Computed values

[r2SCAN] Si•(O₂Si) dangling bond near the Si(111)/SiO2 boundary, 1.4 Å into the amorphous SiO2 from interface 1, total charge 0, reaction: Si-H → H in one of that atom's back bonds (remark: one path at one site in one model; only H's modes are counted; the same calculation in HSE06 missed its lab check): zero-point correction to the forward barrier (with hydrogen) = -0.052 eV, zero-point correction to the forward barrier (with deuterium) = -0.037 eV, zero-point correction to the reverse barrier (with hydrogen) = -0.015 eV, zero-point correction to the reverse barrier (with deuterium) = -0.011 eV, zero-point correction to the reaction energy (with hydrogen) = -0.037 eV, zero-point correction to the reaction energy (with deuterium) = -0.026 eV
[r2SCAN] an O vacancy near the interface of amorphous Hf0.5Zr0.5O2 on amorphous SiO2, 5.4 Å into the amorphous SiO2 from interface 1, total charge 0, reaction: Si-Si + H2 → Si-H + H-Si (remark: one path at one site in one model; the products have a lower arrangement; only H's modes are counted; not checked against measurements): zero-point correction to the forward barrier (with hydrogen) = 0.093 eV, zero-point correction to the forward barrier (with deuterium) = 0.066 eV, zero-point correction to the reverse barrier (with hydrogen) = -0.111 eV, zero-point correction to the reverse barrier (with deuterium) = -0.078 eV, zero-point correction to the reaction energy (with hydrogen) = 0.204 eV, zero-point correction to the reaction energy (with deuterium) = 0.144 eV
[rev-vdW-DF2] MoSi2(112) surface reaction NH2* → NH* + H* (tetragonal structure, Si-terminated slab, 16.9 at./nm² of preadsorbed Si), cell cross-section 1.24 nm^2 (remark: the layer has a lower arrangement that the search missed; the surface itself rearranges; counts from the reactant's rearranged layer): zero-point correction to the forward barrier = -0.19 eV
[r2SCAN] threefold-coordinated C with one dangling bond and three C neighbours, near the SiO2/diamond(111) interface, 0.7 Å into the diamond from interface 1, total charge 0, reaction: C• + HF → C-F + H (remark: one path at one site in one model; only H's modes are counted; not checked against measurements): zero-point correction to the forward barrier (with hydrogen) = -0.247 eV, zero-point correction to the forward barrier (with deuterium) = -0.175 eV, zero-point correction to the reverse barrier (with hydrogen) = -0.005 eV, zero-point correction to the reverse barrier (with deuterium) = -0.003 eV, zero-point correction to the reaction energy (with hydrogen) = -0.243 eV, zero-point correction to the reaction energy (with deuterium) = -0.172 eV
[r2SCAN+rVV10] O vacancy in the near-interface region of amorphous HfO2 on a single WSe2 layer, 1.5 Å into the amorphous HfO2 from interface 2, total charge +1, reaction: H in the O vacancy → the vacancy + H on a nearby anion (remark: one path at one site in one model; may include a change elsewhere in the stack; only H's modes are counted; not checked against measurements): zero-point correction to the forward barrier (with hydrogen) = -0.060 eV, zero-point correction to the forward barrier (with deuterium) = -0.042 eV, zero-point correction to the reverse barrier (with hydrogen) = -0.178 eV, zero-point correction to the reverse barrier (with deuterium) = -0.126 eV, zero-point correction to the reaction energy (with hydrogen) = 0.118 eV, zero-point correction to the reaction energy (with deuterium) = 0.084 eV
[r2SCAN] a regular O atom near the interface of SiO2 on Si0.75Ge0.25(001) strained to Si, 0.2 Å into the Si0.75Ge0.25 from interface 2, total charge +1, reaction: H in a bond of the channel → H on the interface's O (remark: one path at one site in one model; more than one step, with one saddle converged; only H's modes are counted; not checked against measurements): zero-point correction to the forward barrier (with hydrogen) = -0.109 eV, zero-point correction to the forward barrier (with deuterium) = -0.077 eV, zero-point correction to the reverse barrier (with hydrogen) = -0.215 eV, zero-point correction to the reverse barrier (with deuterium) = -0.152 eV, zero-point correction to the reaction energy (with hydrogen) = 0.105 eV, zero-point correction to the reaction energy (with deuterium) = 0.075 eV
[r2SCAN] C dangling bond with three Si back bonds near the interface of SiO2 on 4H-SiC{0001} polar faces, 0.8 Å into the 4H-SiC from interface 2, the C face, (000-1), of 4H-SiC against SiO2, total charge -1, reaction: C-H → bare C + H in a nearby bond (remark: one path at one site in one model; the bonds that change differ from those named; the products have a lower arrangement; only H's modes are counted; the same calculation in HSE06 missed its lab check): zero-point correction to the forward barrier (with hydrogen) = -0.159 eV, zero-point correction to the forward barrier (with deuterium) = -0.113 eV, zero-point correction to the reverse barrier (with hydrogen) = -0.154 eV, zero-point correction to the reverse barrier (with deuterium) = -0.109 eV, zero-point correction to the reaction energy (with hydrogen) = -0.005 eV, zero-point correction to the reaction energy (with deuterium) = -0.004 eV
[r2SCAN] dangling bond of N3≡Si• type near the Si3N4 interface with both polar faces of Al0.25Ga0.75N, 1.0 Å into the amorphous Si3N4 from interface 2, the N face, (000-1), of Al0.25Ga0.75N against Si3N4, total charge 0, reaction: Si-H + H2O → Si-OH + H2 (remark: one path at one site in one model; only H's modes are counted; not checked against measurements): zero-point correction to the forward barrier (with hydrogen) = -0.168 eV, zero-point correction to the forward barrier (with deuterium) = -0.119 eV, zero-point correction to the reverse barrier (with hydrogen) = -0.044 eV, zero-point correction to the reverse barrier (with deuterium) = -0.031 eV, zero-point correction to the reaction energy (with hydrogen) = -0.123 eV, zero-point correction to the reaction energy (with deuterium) = -0.087 eV